A neutral Al monovacancy (next to 4 Cu and 4 Rh) in Al4CuRh3 (space group Pmmm, No. 47) (32-atom cell, μi = μi(pure element)) was studied in LDA (remark: doubtful: it includes the strain energy of another functional's geometry), where its E_form equals 2.50 eV.
Within r2SCAN+rVV10, a neutral P vacancy (site 2 of 5) in In7GaP5As3 (space group P3m1) (48-atom cell, from the pure elements) is found to have an E_form of 2.90 eV.
Within PBEsol, La substituting for Cd in Cd2Zn3O5 (space group Imm2) (1 in 6) is found to have an energy of substitution of -4.61 eV.
Within r2SCAN, BiSc2SbS4 (space group C2, No. 5) is found to have a bulk modulus K of 64 GPa.
Within r2SCAN+D3(BJ)+SOC, a substitutional Bi impurity at the Ta site (7-fold site) in Ta3B4 (space group Immm, No. 71) (substitution level 1/15) is found to have an electronic DOS in a window of about ±0.4 eV centered on the Fermi energy of 0.269 states/eV per atom.
The (001) surface of TaVB3 (space group Cmcm) (4.6 Å film) was studied in r2SCAN, where its mean nearest-neighbour distance equals 1.982 Å, its height difference between the highest and lowest nuclei in the film equals 3.121 Å and its minimum distance between any two atoms equals 1.743 Å.
Within PBEsol, Mo3Ta2 (space group P4/mmm, No. 123) is found to have an electronic DOS in a window of about ±0.2 eV centered on the Fermi energy of 0.542 states/eV per atom.
Within r2SCAN, the (010) surface plane of M'-gadolinium tantalate (d_slab = 5.5 Å) is found to have a net spin moment of 1.17 Bohr magnetons per atom.
Within r2SCAN+rVV10, the (001) surface plane of iron metagermanate clinopyroxene (d_slab = 7.5 Å) is found to have a highest spin magnetic moment among all atomic sites of 3.542 Bohr magnetons.
Within DD-r2SCANH, wolframite-type scandium tantalate (space group P2/c, No. 13) is found to have a calculated width of the largest electronic gap close to EF of 6.364 eV and a calculated gap between the highest occupied and lowest unoccupied levels of 6.364 eV.
The (100) surface plane of nickel selenite (NiSeO3) (space group Pnma, No. 62) (d_slab = 5.8 Å) was studied in PBEsol (remark: not the ground state), where its net spin moment equals 0.40 Bohr magnetons per atom.
Within HSE06, the (010) surface plane of GaInSe3 (space group Cc, No. 9) (d_slab = 11.9 Å) is found to have an IP of 6.42 eV.
The (010) surface plane of Y6CSe5 (space group C2/m, No. 12) (d_slab = 5.9 Å) was studied in PBEsol, where its work function equals 2.99 eV.
A two-dimensional (2D) nanosheet of SnNi2Te2 (space group P63/mmc, No. 194) (thickness of 3 layers) was studied in r2SCAN+rVV10, where its electronic DOS in a window of about ±0.2 eV centered on the Fermi energy equals 0.589 states/eV per atom.
Hf2Pt2S3Se5 (space group Cm) was studied in LDA (remark: doubtful: it includes the strain energy of another functional's geometry), where its E_f equals -0.86 eV per atom.
The (11-20) surface plane of ZnAgAu2 (space group R-3m, No. 166) (d_slab = 4.3 Å) was studied in HSE06 (remark: doubtful: it includes the strain energy of another functional's geometry), where its surface energy per unit area equals 0.94 J/m^2.
Within WC, a neutral Cd monovacancy in Zn2HgCdS4 (space group P-42m, No. 111) (calculated in a cell of 32 atoms) (remark: doubtful: the moment doesn't fit the electron count, so bands are partly filled on this k-mesh) is found to have a total spin magnetic moment of the cell of 0.904 Bohr magnetons and a highest spin magnetic moment among all atomic sites of 0.147 Bohr magnetons.
AuCoO2 (space group P63/mmc) was studied in HSE06, where its length of lattice vector a equals 2.891 Å, its c-axis length equals 12.06 Å, its ρ equals 10.95 g/cm³, its mean nearest-neighbour distance equals 1.955 Å and its average distance between Au and its 2 nearest neighbours equals 2.080 Å.
Ta3Mo (space group P21/m) was studied in r2SCAN+SOC, where its calculated E_gap equals 0.00 eV.
SnAlIr2Fe12 (space group P2/m, No. 10) was studied in HSE06, where its electronic DOS in a window of about ±0.4 eV centered on the Fermi energy equals 0.253 states/eV per atom, its DOS spin polarization near EF equals 0.23 %, its highest spin magnetic moment among all atomic sites equals 3.353 Bohr magnetons and its Fe6IrAl–Fe6IrSn mixing energy (R-3m endmembers as reference) equals 2.820 meV per atom.
The (11-20) surface plane of WRbCl6 (space group R-3m, No. 166) (d_slab = 4.7 Å) was studied in r2SCAN+SOC, where its work function equals 5.27 eV.
Within PET-OMat-S (machine-learned potential), the (10-10) surface plane of Sn6AuNi (space group R-3, No. 148) (d_slab = 5.5 Å) is found to have a surface energy per unit area of 0.37 J/m^2.
The (110) surface of Ir2ZnGa (space group P4/mmm) (8.5 Å film) was studied in vdW-DF-C09 (remark: doubtful: it includes the strain energy of another functional's geometry), where its surface energy per unit area equals 2.48 J/m^2.
The (0001) surface of Y2Pt6P (space group R-3m) (5.7 Å film) was studied in N12, where its calculated E_gap equals 0.00 eV.
The (100) surface plane of Al2ScSi (space group I-4m2, No. 119) (d_slab = 9.7 Å) was studied in r2SCAN+D3(BJ), where its surface energy per unit area equals 1.59 J/m^2.
A neutral Ta vacancy (next to 8 W) in Ta4W3Mo (space group Pmmm) (32-atom cell, from the pure elements) was studied in PET-OMat-S (machine-learned potential), where its E_form equals 4.84 eV.
Within r2SCAN, Fe substituting for Ir in TiIrCoAl (space group F-43m) (1 in 8) (remark: doubtful: the average over energy may be far from the value at the Fermi level itself, and can even change the other way) is found to have a DOS spin polarization near EF of 86.11 %.
Within PBEsol, PtPdLa2Ge2N2 (space group P-4m2, No. 115) is found to have a ρ of 9.096 g/cm³, a mean nearest-neighbour distance of 2.142 Å, an average distance between Pd and its 8 nearest neighbours of 2.631 Å and an average distance between Pt and its 8 nearest neighbours of 2.631 Å.
Fe8Ni (space group I4/mmm) was studied in r2SCAN, where its length of lattice vector a equals 8.559 Å, its c-axis length equals 2.854 Å, its ρ equals 8.028 g/cm³, its mean nearest-neighbour distance equals 2.470 Å and its minimum distance between any two atoms equals 2.470 Å.
A neutral Co vacancy in Fe7Co (space group Pmmm) (32-atom cell, Co-rich) was studied in r2SCAN+rVV10 (remark: doubtful: it includes the strain energy of another functional's geometry), where its E_form equals 2.66 eV.
A neutral As monovacancy (site 4 of 4) in Al5InAs6 (space group R3, No. 146) (calculated in a cell of 24 atoms) was studied in r2SCAN, where its highest spin magnetic moment among all atomic sites equals 0.076 Bohr magnetons.
A neutral Ga monovacancy (site 1 of 3) in ordered Ga0.5Al0.5As (space group P3m1, No. 156) (calculated in a cell of 48 atoms) was studied in mBEEF (remark: doubtful: the moment doesn't fit the electron count, so bands are partly filled on this k-mesh), where its total spin magnetic moment of the cell equals 1.222 Bohr magnetons and its highest spin magnetic moment among all atomic sites equals 0.283 Bohr magnetons.